{"compound": "the reaction HCOOH* → HCO* + OH* on Ru(0001) precovered with 9.8 CO per nm²", "system": "1.02 nm² cell", "method": "harmonic transition-state theory on r2SCAN+rVV10//rev-vdW-DF2", "remark": "the same calculation in rev-vdW-DF2 missed its lab check on clean surfaces' barriers; the barrier may be too high, as the path starts above the reactants' lowest state", "log10 of the forward rate constant in s⁻¹ (200 °C)": 1.4, "log10 of the forward rate constant in s⁻¹ (300 °C)": 3.3, "log10 of the forward rate constant in s⁻¹ (400 °C)": 4.6, "log10 of the backward rate constant in s⁻¹ (300 °C, per site at unit coverages)": 2.6}
{"compound": "reaction Mo((CH3)3CN)2(N(CH3)2)2* + H* → Mo((CH3)3CN)2(N(CH3)2)* + HN(CH3)2* on Mo(110) precovered with 4.6 H per nm²", "system": "in-plane cell area 1.75 nm²", "method": "harmonic transition-state theory on optB88-vdW//rev-vdW-DF2", "remark": "the same calculation in rev-vdW-DF2 missed its lab check on clean surfaces' barriers; the barrier may be too low, as DFT didn't follow the whole path; DFT didn't follow the whole path; may be too fast, as any rise to the separated fragments isn't counted", "log10 of the forward rate constant in s⁻¹ (200 °C, per site at unit coverages)": -3.1, "log10 of the forward rate constant in s⁻¹ (300 °C, per site at unit coverages)": -0.1, "log10 of the forward rate constant in s⁻¹ (400 °C, per site at unit coverages)": 2.0}